Simulation summary

- Al2MoW4 in No. 166: LDA (remark: doubtful: it includes the strain energy of another functional's geometry) excess enthalpy over a mechanical mixture of R-3m Al2W5 and R-3m Al2Mo5 -24.00 meV/atom